{"formula": "substrate-free Hf0.5Zr0.5O2 film 6 cation layers thick, cut parallel to the (-111) plane of the monoclinic P21/c crystal", "case": "Hf and Zr in alternate planes, 2×1 cell, bare, doped with 2 Y for Hf and 1 O vacancy per 88 Å² cell, dopants in the outermost cation layer", "xc": "PBEsol on r2SCAN+rVV10 geometries", "remark": "not checked against measurements", "solution energy E_sol with respect to C-type Y2O3 and monoclinic HfO2 [eV per Y]": -0.398, "vacuum-level step change ΔΔE_vac (doped minus undoped, dopant side minus opposite side) [eV]": -0.51}